Simulation summary

py-sc-fermi, on r2SCAN's energies with HSE06's band edges gives Bi3 O7 V1 in P-1 a base-10 logarithm of the conduction-band electron concentration (cm⁻³) at T = 300 K of 2.5 and a depth of the electron chemical potential below the bottom of the conduction band at 300 K of 1.08 eV.
py-sc-fermi, on r2SCAN's energies with HSE06's band edges gives Ba2 Mg1 S3 in Pnma (put: donor, on: cation, density: saturated, kelvin: 300, level: hse06-edges) a base-10 logarithm of the conduction-band electron concentration (cm⁻³) at T = 300 K of 17.6, a common logarithm of the dissolved donor density N_D in atoms per cubic centimetre of 20.2 and a depth of the electron chemical potential below the bottom of the conduction band at 300 K of 0.08 eV.
py-sc-fermi, on r2SCAN's energies with HSE06's band edges predicts that Bi4 O12 Ti3 in Pc (put: donor, on: anion, density: saturated, kelvin: 300, level: hse06-edges) has a base-10 logarithm of the conduction-band electron concentration (cm⁻³) at T = 300 K of 6.5, a common logarithm of the dissolved donor density N_D in atoms per cubic centimetre of 20.3 and a depth of the electron chemical potential below the bottom of the conduction band at 300 K of 0.79 eV.
py-sc-fermi, on r2SCAN's energies with HSE06's band edges gives Aurivillius-phase Bi2W2O9 in Pbcn (put: donor, on: anion, density: saturated, kelvin: 300, level: hse06-edges) a base-10 logarithm of the conduction-band electron concentration (cm⁻³) at T = 300 K of 5.9, a common logarithm of the dissolved donor density N_D in atoms per cubic centimetre of 20.6 and a depth of the electron chemical potential below the bottom of the conduction band at 300 K of 0.86 eV.